Simulation summary

At the r2SCAN+rVV10 level, the reaction TiI4 → TiI3* + I* (opening one of the surface's Si-Si bonds) on Si(100)-(2×1):H with one H per dimer atom (1.18 nm² of surface per supercell) shows a Ti–Si bond length of the newly formed bond in the product of 2.59 Å and an I–Si bond length of the newly formed bond in the product of 2.47 Å.